First-principles data

With HSE06, we obtain for Lu2ScInGaN5 (space group #44) (remark: doubtful: the cell and its end members may not have kept one structure) a mixing energy relative to Sc3InGaN5 and Lu3InGaN5 in the Imm2 structure of 12.21 meV per atom.